Calculated properties

## CoRhO4 in P2/m, no. 10
vdW-DF2 results
remark: doubtful: the cell and its end members may not have kept one structure
excess enthalpy over a mechanical mixture of R-3m CoO2 and R-3m RhO2: 16.05 meV per atom